First-principles data

Formula; Symmetry; System; Method; Remark; Surface energy σ [J/m²]
orthorhombic NiTi2O5; Cmcm; (001) surface plane, film 4.9 angstroms in thickness; r²SCAN+rVV10; doubtful: it includes the strain energy of another functional's geometry; 1.69
tetragonal SrAgZnSi2; I-4m2; (100) surface plane, film 8.5 angstroms in thickness; OFR2; doubtful: it includes the strain energy of another functional's geometry; 1.05
monoclinic TiMnO4; P2/c; (001) surface plane, film 7.3 angstroms in thickness; HSE06; not the ground state; 1.42
tetragonal MgHf2Zr; P4mm; (110) surface plane, film 8.8 angstroms in thickness; PBEsol; -; 1.67